Within r2SCAN+SOC, a (110)-oriented surface of TiTa₂Nb₂ (C2/m, no. 12) (4.3-Å-thick slab) is found to have a density of states within about 0.2 eV of the Fermi level of 1.340 states/eV per atom.
Within r²SCAN, a (101̄0)-oriented surface of Fe₂PtNi (R3̄m, no. 166) (6.8-Å-thick slab) is found to have a density of states within about 0.2 eV of the Fermi level of 0.766 states/eV per atom, a spin polarisation near the Fermi level of -61.25 % and a largest spin moment on one atom of 3.148 μB.
A (112̄0)-oriented surface of LiCaSn (P6̄m2, no. 187) (7.3-Å-thick slab) was studied in HSE06, where its density of states within about 0.2 eV of the Fermi level equals 0.152 states/eV per atom.
A (111)-oriented surface of YbPb₃ (Pm3̄m, no. 221) (5.6-Å-thick slab) was studied in r2SCAN+SOC (remark: doubtful), where its density of states within about 0.2 eV of the Fermi level equals 2.808 states/eV per atom.
PtV2Se6 (C2/m) was studied in rVV10, where its density of states within about 0.2 eV of the Fermi level equals 0.462 states/eV per atom, its spin polarisation near the Fermi level equals 49.66 % and its largest spin moment on one atom equals 1.155 μB.
A (110)-oriented surface of Cr₃Si₄ (I4/mmm, no. 139) (6.4-Å-thick slab) was studied in LDA, where its density of states within about 0.2 eV of the Fermi level equals 0.587 states/eV per atom.
Within SCAN+rVV10, HfZrSeTe3 (Cm) is found to have a density of states within about 0.2 eV of the Fermi level of 0.145 states/eV per atom.
Within GGA-PBEsol, a (100)-oriented surface of orthorhombic molybdenum monoboride (4.7-Å-thick slab) is found to have a density of states within about 0.2 eV of the Fermi level of 0.709 states/eV per atom.
A (110)-oriented surface of half-Heusler TmNiSb (4.4-Å-thick slab) was studied in GGA-PBEsol, where its density of states within about 0.2 eV of the Fermi level equals 3.501 states/eV per atom, its spin polarisation near the Fermi level equals -79.46 % and its largest spin moment on one atom equals 1.334 μB.
Within r²SCAN, a (10-10) film of platinum (~10 Å thick, outermost Pt replaced by Ir) (remark: doubtful) is found to have a density of states within about 0.2 eV of the Fermi level of 1.317 states/eV per atom.
A (110)-oriented surface of CuInSn (F4̄3m, no. 216) (13.4-Å-thick slab) was studied in HSE06, where its density of states within about 0.2 eV of the Fermi level equals 0.268 states/eV per atom.
Within GGA-PBEsol, Mg₃PdCu (Cmcm, no. 63) is found to have a density of states within about 0.2 eV of the Fermi level of 0.340 states/eV per atom, a shear modulus (Hill average) of 31.31 GPa, a Young's modulus (Hill average) of 81.23 GPa, a Poisson's ratio (Hill average) of 0.297, a longitudinal speed of sound in a polycrystal of 4.736 km/s and a transverse speed of sound in a polycrystal of 2.545 km/s.
Within GGA-PBEsol, a (010)-oriented surface of Y₅S₆ (C2/m, no. 12) (17.3-Å-thick slab) is found to have a density of states within about 0.2 eV of the Fermi level of 0.383 states/eV per atom.
A (001)-oriented surface of Zr₃CoGe₂ (Pnma, no. 62) (15.6-Å-thick slab) was studied in r²SCAN, where its density of states within about 0.2 eV of the Fermi level equals 0.731 states/eV per atom.
Within GGA-PBEsol, the (101) surface of Cr3B2 (P4/mbm) (7.6 Å film) (remark: doubtful: the cells may be in different spin or electronic states, so their differences needn't come from the stated change) is found to have a density of states within about 0.2 eV of the Fermi level of 0.860 states/eV per atom.
Within GGA-PBEsol, Hf₂PtAu (P2₁/m, no. 11) is found to have a density of states within about 0.2 eV of the Fermi level of 0.563 states/eV per atom, a shear modulus (Hill average) of 49.81 GPa, a Young's modulus (Hill average) of 136.3 GPa, a Poisson's ratio (Hill average) of 0.368, a longitudinal speed of sound in a polycrystal of 3.812 km/s and a transverse speed of sound in a polycrystal of 1.740 km/s.